First-principles data

Ga3BN2P2 (11-20) (P3m1), 6.7 Å film / DFT-r2SCAN / ionization potential: 5.44 eV
NaO2Br (010) (P2_1/c), 17.0 Å film / HISS / theoretical smallest direct gap: 4.491 eV
AgAu3Sn4Sb4 (P-43m) / HISS / bulk modulus: 69 GPa
TiAlN (I-4m2) / DFT-r2SCAN / lattice constant a: 4.172 Å / lattice constant c: 8.142 Å
KLi6BiO6 (R-3m), Sb substituting for Bi, 1 in 4 / TM (remark: doubtful: it includes the strain energy of another functional's geometry) / substitution energy: -2.60 eV
AgCu9 (101) (P4/mmm), 10.2 Å film / DFT-HSE06 (remark: doubtful: it includes the strain energy of another functional's geometry) / surface energy: 1.38 J/m2
In3Ga4As7 (P1), neutral Ga vacancy (site 4 of 4), 28-atom cell, from the pure elements / DFT-r2SCAN / formation energy: 3.65 eV
In2Ga4AsSb5 (P3m1) / DFT-HSE06 / theoretical gap between filled and empty levels: 0.145 eV
Ti4CoSn (P4/mcc), Sn-site Cd (CdSn), 1 in 4 / DFT-r2SCAN / substitution energy: 0.82 eV
W2Mo (I4/mmm), (100) surface, 11.0 Å film / HSE03 / density of states within about 0.2 eV of the Fermi level: 0.778 states/eV per atom
Cu2CdSnSe3Te (Cm) / CAM-B3LYP / theoretical gap between filled and empty levels: 3.016 eV
ordered Mg0.75Hg0.25S (Cmmm), neutral Mg vacancy defect (VMg) (site 2 of 2), 32-atom cell, from the pure elements / DFT-PBEsol / formation energy: 4.54 eV
TaTi3Mo5 (Cm) / DFT-r2SCAN / formation energy: -0.09 eV/atom
Ta2Rh3 (Fdd2) / r²SCAN+SOC / density of states within about 0.2 eV of the Fermi level: 0.645 states/eV per atom
ThRu4P12 (Im-3), neutral P-on-Ru antisite, 34-atom cell / DFT-HSE06 / theoretical widest gap near the Fermi level: 0.348 eV / theoretical gap between filled and empty levels: 0.000 eV
WP2 (C2/m), Nb substituting for W, 1 in 12 / DFT-r2SCAN / lattice constant a: 8.514 Å / lattice constant b: 3.202 Å / lattice constant c: 7.469 Å / mean distance from the doped site to its 11 nearest neighbours: 2.714 Å / change in volume per atom: 0.783 %
Hf4MoPd3 (P4/mmm) / PET-OMAD-S (machine-learned potential) (remark: without LO-TO splitting) / highest zone-center phonon: 199 cm-1
SrInP (110) (P4/nmm), 9.1 Å film / DFT-PBEsol (remark: doubtful) / work function: 3.92 eV
delafossite copper aluminum oxide (R-3m), Al-site Be (BeAl), 1 in 7 / DFT-r2SCAN / lattice constant a: 2.826 Å / lattice constant c: 16.82 Å / mean distance from the doped site to its 6 nearest neighbours: 1.881 Å / change in volume per atom: -2.077 %
Ba2Bi2S5 (110) (C2/m), 9.7 Å film / DFT-PBEsol / electron affinity: 2.59 eV
Nb12Fe2PdRu (Fm-3) / DFT (LDA) (remark: doubtful: it includes the strain energy of another functional's geometry) / energy of mixing from Nb6FeRu and Nb6FePd in the Pm-3 structure: -5.938 meV/atom
Ti3W5 (C2/m), neutral W-on-Ti antisite defect (WTi) (next to 8 Ti and 6 W), 24-atom cell, W-rich / DFT-PBEsol / formation energy: -0.33 eV
Li2TlMnBr6 (100) (P-1), 20.8 Å film / DFT-r2SCAN / magnetic moment: 0.40 μB/atom
Mg2Ta2Ir3 (R-3m), neutral Ta-on-Mg antisite defect (TaMg), 28-atom cell, from the pure elements / r²SCAN+SOC (remark: doubtful: it includes the strain energy of another functional's geometry) / formation energy: 0.50 eV